Simulation summary

HISS predicts that a •Al≡N3 dangling bond with an added Cl, near the interface of Si3N4 on polar-face Al0.25Ga0.75N (in the Al0.25Ga0.75N layer, 0.7 Å from its metal-polar (0001) boundary with Si3N4 (interface 1)) (remark: one site in one model; the site was built around H, so may be tight; a lower structure may be missing; not checked against measurements) has a passivation reaction energy (negative if exothermic) exchanging atoms with Cl2 molecules (Fermi level at mid-gap of Al0.25Ga0.75N) of -1.11 eV and a passivation reaction energy (negative if exothermic) from HCl, releasing 1/2 H2 (Fermi level at mid-gap of Al0.25Ga0.75N) of -0.09 eV.